Formula  Space group  Method  Calculated band-gap energy [eV]
cesium dihydrogen phosphate  P2_1  HSE06  7.07